Simulation summary

aqueous cleavage of the Ge-Ge bond of Ge(OH)2-Ge on an edge of a ten-atom cage cut from germanium and capped with H, as on a (100) face (a cluster model of germanium) by HF, 3 additional explicit water molecules, 1 M etchant, associative mechanism
functional: PBE0-D3(BJ)/SMD//B3LYP-D4
remark: this method missed its lab check
Gibbs energy ΔG of the post-reactive complex relative to the reactants at infinite separation (25 °C): 21.3 kJ mol⁻¹

gas-phase dissociative ionization e⁻ + Rh(thd)(CO)2 → Rh(CO)2 + thd⁺ (rearranged) + 2 e⁻, thd: 2,2,6,6-tetramethyl-3,5-heptanedionato
functional: B2GP-PLYP-D3(BJ)//ωB97X-D3(BJ)
remark: not checked against measurements
thermodynamic energy threshold E_thr at 0 K: 10.40 eV

non-crystalline HfO2, one He atom, diffusion bottleneck in one simulation cell, ring of 5 Hf + 5 O, center 0.93 Å from the nearest unperturbed host atom, closest contact d(He–Hf) = 1.95 Å
functional: r2SCAN on r2SCAN+rVV10 geometries
remark: not checked against measurements; a learned potential made the glass; bonds of the glass change
permeation activation energy E_P (maximum along the most favorable pathway through the glass, measured from the free gas): 1.31 eV
bottleneck energy of the easiest diffusion path through the glass, relative to the most stable site: 1.03 eV

the transition state in the aqueous cleavage of the In-O bond of [In(OH)3-OSi(OH)3]⁻ (a cluster model of a silicate of In) by acid hydrolysis with H3O⁺, 3 further explicit waters, etchant at 1 mol/L, hydrolysis; at this point: In-O breaks
functional: B3LYP-D4/C-PCM
In–O distance to the leaving group: 3.168 Å
unsigned wavenumber of the imaginary mode: 61 1/cm

cyclo[CH(O)CHCHCHCH] adsorbed on Rh(111) precovered with 9.9 O per nm², surface cell area 1.01 nm²
functional: rev-vdW-DF2
remark: the layer rearranges into a higher form than its reference, and a lower one may exist; the search may have missed a lower arrangement of the layer
shortest interfacial O–Rh bond, adsorbate O to surface Rh: 1.97 Å
shortest interfacial C–Rh bond, adsorbate C to surface Rh: 2.22 Å
O–C bond length in the adsorbate: 1.38 Å
longest carbon-carbon bond length in the adsorbate: 1.53 Å

NH3 adsorbed on Si0.5Ge0.5(100) with OH on the Si and H on the Ge of each dimer, on alternate sides of the row, molecular adsorption, coverage 0.82 nm⁻²
functional: rev-vdW-DF2//r2SCAN+rVV10
remark: not checked against measurements; one random arrangement of the alloy
adsorption energy, defined as E(adsorbate/surface) − E(surface) − E(free adsorbate): -0.69 eV

amorphous SiO2 with 4.1 OH per nm², reaction O-H* + Hf(MeCp)2Me2 → O-Hf(MeCp)2Me* + CH4 (Hf(MeCp)2Me2 = dimethylbis(methylcyclopentadienyl)hafnium) at a full inhibitor layer of bis(dimethylamino)dimethylsilane (bound by SiMe2(NMe2)2 + H* → SiC4H12N* + C2H7N; 2.1 per nm²), less one molecule per cell,, 1.45 nm² cell, gas at 10 Pa
functional: transition-state theory on r2SCAN+rVV10
remark: not checked against measurements; one patch of a glass that a learned potential made; the reference layer relaxed to a lower form; the slab has a lower form; with estimated vibrations
log10 of the site-normalized net reaction rate in s⁻¹ at 150 °C, with competing channels neglected: -3.0
log10 of the site-normalized net reaction rate in s⁻¹ at 250 °C, with competing channels neglected: -3.0
log10 of the site-normalized net reaction rate in s⁻¹ at 350 °C, with competing channels neglected: -2.9

deposition of Mo(s) from MoCl4(g) and 4/3 SiH3CH3(g), releasing 4/3 SiCl3CH3(g) and 2 H2(g)
functional: ωB97M-V with measured sublimation enthalpies
remark: this method missed its lab check
298 K reaction enthalpy: -4.16 eV

wurtzite GaN (P63mc, #186), Fe-vacancy pair (Fe_Ga–v_N), charge +2, spin 2, about Cs symmetry, nucleus: Fe with 3 N at 1.93 Å, part of the defect and with the most spin
functional: HSE
remark: transition-metal guests' couplings missed their lab check; the orbital term is left out, and may be large
⁵⁷Fe Fermi contact coupling: -16.4 MHz
axial component T of the ⁵⁷Fe hyperfine tensor (A∥ = a_iso + 2T): -3.49 MHz

amorphous 3:1:2 indium-gallium-zinc oxide, In atom (bonded to 6 O; 3.95 Å from the defect) at an O vacancy holding one H (charge +1; as H on metal; the missing O was bonded to 2 In, 1 Ga and 1 Zn; nearest metals In at 2.0 Å, In at 2.2 Å, Ga at 2.3 Å, Zn at 2.9 Å and Ga at 3.3 Å)
functional: r²SCAN
remark: such values missed their lab check, which had only other elements; a learned potential made the glass
QCC C_Q for In-115: 233 MHz
asymmetry parameter η of the electric field gradient tensor: 0.37

CoAl (amorphous), melt-quenched, begun with parallel moments
functional: r2SCAN on PBEsol geometries
remark: this functional tends to overestimate metals' moments; a learned potential made the glass
mean size of an atom's magnetic moment: 0.51 μB
largest size of an atom's magnetic moment: 1.62 μB

germanium vacancy (V_Ge) near the interface of SiO2 with (001)-oriented Si0.75Ge0.25 biaxially strained to match silicon, 2.1 Å into the Si0.75Ge0.25 from interface 1, at a site bonded to 1 Ge + 3 Si, Fermi level at the VBM of Si0.75Ge0.25, against Ge
functional: HSE
remark: one site in one model; not converged with the cell's size; not checked against measurements
E_form(q = +2): 2.48 eV

gaseous MoCl3(OMe), name: trichloro(methoxo)molybdenum
functional: PBE0-D3(BJ)//ωB97X-D3(BJ)
remark: not checked against measurements
ionisation energy (vertical): 8.38 eV
ionization energy (adiabatic): 8.04 eV
EA_v: 1.35 eV
AEA: 2.28 eV
anion VDE: 3.17 eV

pristine Ir(111), C atom (in C4CrO4; bonded to O and Cr; one of 3 alike) of reacted Cr(CO)6 (split into C4CrO4 (on Ir) and 2 × CO (on Ir)), adsorbed at an areal density of 0.98/nm²
functional: r2SCAN on r2SCAN+rVV10 geometries
remark: other products may be lower
Bader effective charge of carbon in the ground state: 0.93 e
C Bader charge (core-hole state, incl. hole charge): 0.31 e
gain in QTAIM electron population of the adsorbate due to the core hole (exaggerates the charge transfer): 0.93
full span of initial-state C 1s XPS shifts within the set of like atoms (highest − lowest): 0.23 eV

amorphous InGaZnO4 capped with amorphous SiO2, Si atom (bonded to 4 O at 1.59 to 1.63 Å; 2.7 Å from the defect's centre; 2.2 Å into the amorphous SiO2 from the interface) at an O vacancy (charge +2; 3.0 Å into the amorphous SiO2 from the interface) in a stack
functional: HSE
remark: one small model of the interface; includes a wider rearrangement of the stack; atoms move off their sites
IAO partial charge on Si in the ground state: 1.84 e

β-Si3N4, substitutional Hf impurity at the Si site, energetically preferred configuration in each charge state
functional: DD-r2SCAN
remark: the supercell may bias an open shell's anisotropy; not checked against measurements
change in formation energy per unit tensile biaxial strain in the (001) plane for charge state -1 with the Fermi level at the valence band maximum: -280 meV/%
rate of change of the formation energy with uniaxial-stress tensile strain along [100], q = -1, Fermi energy at the valence band edge, lowest value over orientations: -173 meV/%
upper limit over orientations of the formation energy vs. tensile strain slope, uniaxial stress along [100], charge -1, Fermi energy at the valence band edge: -26 meV/%

HfZrO4 (Pc), F on O's site next to W on Hf's site, an ordered alloy, in its lowest form at each charge
functional: HSE
remark: the supercell may bias an open shell's anisotropy; not checked against measurements
change in formation energy per unit tensile biaxial strain in the (001) plane for charge state +1 with the Fermi level at the valence band maximum: 35 meV/%
∂E_form/∂ε for [100] uniaxial loading with free lateral relaxation, tensile strain positive, charge +1, Fermi energy at the VBM: -1 meV/%

fragmentation of adsorbed Al(CH3)2Cl2 into Al(CH3)Cl2 and CH3 adspecies on Al-terminated RuAl(100)
functional: rev-vdW-DF2
remark: this method puts whole depositions too far uphill
reaction energy for separately adsorbed reactants and products: -0.18 eV

amorphous In-Ga-O with In:Ga = 1:2, Ga atom (bonded to 4 O; to 5 O without the defect; 3.25 Å from the defect) at an O vacancy holding one H (charge +1; as H on metal; the missing O was bonded to 2 In and 2 Ga; nearest metals Ga at 1.8 Å, Ga at 2.2 Å, In at 2.3 Å, In at 2.7 Å and Ga at 3.5 Å)
functional: HSE06 on r2SCAN geometries
remark: such values missed their lab check; a learned potential made the glass; includes a lasting rearrangement of the glass; the sign means little, as η is near 1
⁷¹Ga quadrupolar coupling constant C_Q: 14.8 MHz

amorphous In-Zn-O with In:Zn = 1:1, O atom (neighbours Zn at 1.92 Å (which has 4 O), Zn at 2.02 Å (4 O), In at 2.13 Å (6 O), Zn at 2.45 Å (5 O); 2.28 Å from the defect) at an O vacancy (charge 0; the missing O was bonded to 1 In and 3 Zn; nearest metals In at 1.5 Å, Zn at 1.7 Å, Zn at 2.4 Å, Zn at 2.4 Å and In at 3.4 Å), broadened by 1 eV, energy scale aligned to the experimental peak of ZnO
functional: LAK with a full core hole on r2SCAN geometries
remark: such values missed their lab check; a learned potential made the glass
E_onset (O K-edge, σ = 0.25 Mb): 531.39 eV
spectral centroid E_c of the oxygen K-edge absorption in the range 528 to 548 eV: 538.28 eV
O K-edge XANES peak energy (peak 1 of 3): 533.4 eV
energy of the 2nd of 3 maxima in the oxygen K-edge X-ray absorption spectrum: 537.4 eV
energy of the 3rd of 3 peaks in the O K-edge XAS spectrum: 545.7 eV

OSG network (SiCOH) of composition Si27C18O45H54 with 1.5 silicon atoms per CH3 group, reaction Si-CH3 + H2O → Si-OH + CH4 of one molecule with one Si-CH3 bond, attack at the Si of one SiO3C1 unit, 1.83 Å bond picked for low saddle-point energy, leaving C attached to 3 H and 1 Si at 110°, 111° and 113° to this bond
functional: r2SCAN+rVV10
remark: barely checked against measurements; the glass is a bond-switching model; probably about 0.2 eV too low, to judge by coupled cluster on molecules
energy of the transition state with respect to the separated reactants (free molecule and glass): 1.52 eV
E_TS − E(lowest state of the molecule beside the bond): 1.97 eV

wurtzite AlN with Sr on 4.17% of the cation sites and Si on 4.17% of the cation sites, stress-free, one quasi-random Al44Sr2Si2N48 cell
functional: r²SCAN
longitudinal wave velocity along the c axis at constant electric displacement: 10.65 km/s

Si(110), with one H on each top Si atom versus amorphous SiO2 with 4.1 OH per nm², initial uptake of BCl3 with no inhibitor, precursor supplied at 10 Pa
functional: transition-state theory on rev-vdW-DF2//r2SCAN+rVV10 (no better than guessing on published processes)
remark: this method missed its lab check on sticking probabilities; first steps on ideal surfaces, not a film's selectivity; one patch of a glass that a learned potential made; the limits are for a further step that takes 1 s or no time; the slab has a lower form; this approach missed its lab check on selectivity
lower limit of log10 of the uptake rate on H-terminated Si(110) over that on SiO2 (400 °C): -14.5
lower limit of log10 of the uptake rate on H-terminated Si(110) over that on SiO2 (500 °C): -12.6
lower limit of log10 of the uptake rate on H-terminated Si(110) over that on SiO2 (600 °C): -11.1
upper limit of log10 of the uptake rate on H-terminated Si(110) over that on SiO2 (400 °C): -8.1
upper limit of log10 of the uptake rate on H-terminated Si(110) over that on SiO2 (500 °C): -7.0
upper limit of log10 of the uptake rate on H-terminated Si(110) over that on SiO2 (600 °C): -6.2

rutile TiO2, (111) thin film at an equibiaxial strain of -1%, C2/m phase, axes of the rutile prototype with a ≤ b
functional: PBEsol on r2SCAN+rVV10 geometries
remark: this method missed its lab check
ε_∞ along a: 7.46
clamped-ion permittivity along the b axis: 7.46
high-frequency dielectric constant along c: 8.78

hexagonal SiC (P63mc, #186), substitutional Pb on the Si site at the (6,2) double Shockley stacking fault on the (0001) plane, polytype 4H, Zhdanov numbers along the outward normal of the Si face, net charge 0
functional: HSE06 on r2SCAN geometries (VASP)
remark: not checked against measurements
ΔE_seg = E(site nearest fault plane) − E(bulk hexagonal site): 0.043 eV
E_seg (lowest-energy site near the SF vs. bulk h site, negative = bound): 0.042 eV

hydrogen interstitial defect in amorphous In-Ga-Zn oxide of metal composition In:Ga:Zn = 5:1:6, sample #5, 162 atoms
functional: HSE06 (relaxed in HSE06) + transition-state theory with r2SCAN prefactors
remark: a learned potential made the glass; the activation energy is too high, to judge by measurements
E_a from an Arrhenius fit of the defect diffusivity over 100–400 °C, charge state +1: 1.05 eV
log10 of the diffusion pre-exponential factor D_0 in cm²/s, charge state +1, 100 to 400 °C: -1.5

gaseous Mo(PhMe)2, at 10 Pa with 100 Pa N2 as the bath gas
functional: unimolecular rate theory on CCSD(T)//PBE0-D3(BJ)
remark: the same calculation in ωB97M-V missed its lab check on main-group rates
log10 of an upper bound on the total one-step unimolecular decomposition rate in s⁻¹ at 100 °C: -32.1
log10 of an upper bound on the total one-step unimolecular decomposition rate in s⁻¹ at 200 °C: -21.0
log10 of an upper bound on the total one-step unimolecular decomposition rate in s⁻¹ at 300 °C: -13.7
log10 of an upper bound on the total one-step unimolecular decomposition rate in s⁻¹ at 400 °C: -8.7
lower bound on the temperature at which the total one-step unimolecular decomposition rate reaches 0.01 s⁻¹: 605 °C

orthorhombic Pca2_1 Hf0.5Zr0.5O2 with La and Ga on 3.12% and 3.12% of the cation sites and compensating V_O on 1.56% of the O sites, zero external stress, one Hf15Zr15LaGaO63 SQS supercell, one domain, index 1 for the long axis and 3 for the polar axis, pointing along P relative to fluorite
functional: HSE
remark: not checked against measurements
33 component of the piezoelectric stress tensor e: -1.38 C/m2
31 component of the piezoelectric stress tensor e: -1.71 C/m2
32 component of the piezoelectric stress tensor e: -1.65 C/m2
15 component of the piezoelectric stress tensor e: -0.25 C/m2
24 component of the piezoelectric stress tensor e: 0.48 C/m2

cubic Sc2O3 (Ia-3, #206), interstitial As atom, μ_i = μ_i(pure element) for every species
functional: HSE
remark: a lower state may be missing; an unsure finite-size correction; not checked against measurements
defect formation energy ΔH_D,q (q = +5, E_F = E_V): -6.47 eV

single gas-phase pair of neutral Sr and Ru atoms, lowest state found, a positive value means Ru is the positive end of the dipole
functional: scalar-relativistic r2SCAN
dipole moment function μ(R) at R = 0.8 Å: -0.35 D
dipole moment function μ(R) at R = 0.9 Å: -0.57 D
dipole moment function μ(R) at R = 1 Å: 0.24 D
dipole moment function μ(R) at R = 1.1 Å: 0.70 D
dipole moment function μ(R) at R = 1.2 Å: 0.65 D
dipole moment function μ(R) at R = 1.3 Å: 0.26 D

Si (Fd-3m) with As on 3.12% of the Si sites (1.5×10²¹ cm⁻³), periodic array of neutral dopants, at the undoped r2SCAN lattice, no spin-orbit coupling
functional: r²SCAN
remark: not checked against measurements
dopant scattering strength for electrons 0.13 eV from the band edge at scattering vector 1.15 Å⁻¹, as rms matrix element times cell volume: 36 eV Å³

orthorhombic TiSi2 (Cmcm, #63)
functional: RPBE on rescaled r2SCAN geometries
remark: not checked against measurements
area-normalized bulk ballistic conductance G_bal/A along [001] at 300 K: 0.366 ×10¹⁵ S/m²